Calculations on Zn2TeSe (Cm) with DFT (PBEsol) yield a mean distance from Te to its 4 nearest neighbours of 2.608 Å.
Calculations on In6C3TeS2 (Cm) with DFT (PBE) yield a mean distance from Te to its 4 nearest neighbours of 2.848 Å and a mean distance from S to its 4 nearest neighbours of 2.689 Å.
Calculations on Cd12S10TeSe (P1) with r2SCAN meta-GGA yield a mean distance from Te to its 4 nearest neighbours of 2.774 Å.
Calculations on Cd3HgTe2S2 (Cm) with DFT (PBEsol) yield a mean distance from Te to its 4 nearest neighbours of 2.778 Å and a mean distance from S to its 4 nearest neighbours of 2.580 Å.
Calculations on Zn10S6Te3Se (P1) with DFT (PBEsol) yield a mean distance from Te to its 4 nearest neighbours of 2.591 Å.
With DFT-LDA, we obtain for CdZn5Te3Se3 (Cm) a mean distance from Te to its 4 nearest neighbours of 2.585 Å.